DFT results

Within HSE06+D3, SiI3 (R-3) is found to have a computed minimum direct band gap of 4.024 eV, a Voigt–Reuss–Hill shear modulus of 2.42 GPa, an E_VRH of 6.09 GPa, a C11 of 8.68 GPa, a C12 of 2.44 GPa and a C13 of 1.54 GPa.
Within hybrid DFT (HSE06), orthorhombic Cs3H2F (Cmcm, no. 63) is found to have a computed electronic band gap of 3.66 eV.